Simulation summary

compound  symmetry  case  method  on-site spring constant k$_{min}$ of nitrogen in the most compliant direction [eV/Å²]  on-site IFC of N (intermediate axis) [eV/Å²]  on-site IFC of N (stiffest axis) [eV/Å²]
wurtzite BeO  P63mc  interstitial N, charge -1  HSE06 hybrid DFT  19.3  36.6  53.7